DFT results

According to AM05, RbMg4Sb3 (P4/mmm) (+0.5% uniaxial strain along [001]) has a computed energy band gap of 0.83 eV.